First-principles data

formula, space group, case, method, remark, volume [Å³/atom]
ZrSi2C3, #44, -, r2SCAN meta-GGA, -, 12.1
WTaHf2Si2, #115, -, r2SCAN-L, -, 17.3
HfNb3CN3, #99, -, r2SCAN+SOC, -, 11.1
Pt2TiS2Se4, #156, at p = 1 GPa, GFN1-xTB (tight binding), doubtful: it relaxed to a cell whose proportions differ from the given one's by over 8%, 17.9
AlGaBaSe4, #125, "biaxial ε∥ = -0.75%, (001) plane", r2SCAN meta-GGA, -, 29.0
InNiTi, #194, -, HSE06 hybrid DFT, -, 15.5
Zn4CdSeTe4, #160, -, PET-OMat-S (machine-learned potential), -, 29.6
Zn4SeS2Te, #82, "biaxial ε∥ = -2%, (100) plane", DFT (PBEsol), -, 21.6
WSc2B6, #191, -, TM, -, 9.2
MgSnF6 (magnesium hexafluorostannate), #225, -, mBEEF, -, 15.3
Sn5SSe3Te, #160, -1.5% uniaxial strain parallel to [0001], DFT (PBEsol), -, 26.5
ScGaSrS4, #125, -, HSE06 hybrid DFT, -, 25.0
SnHg2GeAs3P, #1, -, PET-MAD-S 1.6 (machine-learned potential), -, 26.1
Ag5LiSb2O8, #81, -, AM05, -, 14.7
MgLaNi2Bi2, P-3m1, -, SevenNet-0 (machine-learned potential), doubtful: it relaxed to a cell whose proportions differ from the given one's by over 8%, 22.7
ordered Mg0.5Hg0.5Te, #115, "biaxial ε∥ = -0.5%, (001) plane", BLYP, -, 37.7